DFT results

| Compound | Space group | Functional | Heat of formation [eV per atom] |
|---|---|---|---|
| BaLaY4O8 | Pmn21 | r2SCAN | -3.6 |